C2 Cu3 Ga1 La2 Os4 (I4mm, no. 107) was studied in DFT-HSE06 (remark: doubtful: the cell and its end members may not have kept one structure), where its mixing energy relative to LaOs2Ga2C and LaOs2Cu2C in the P4/mmm structure equals -40.61 meV atom⁻¹.